Computed values

Cd3SSe2 [I-4m2] by PBE0@PBE → theoretical smallest direct gap 2.246 eV
Sc3Tl [#221] by DFT-PBE → lowest optical phonon at the zone centre (negative if imaginary) 114.0 cm⁻¹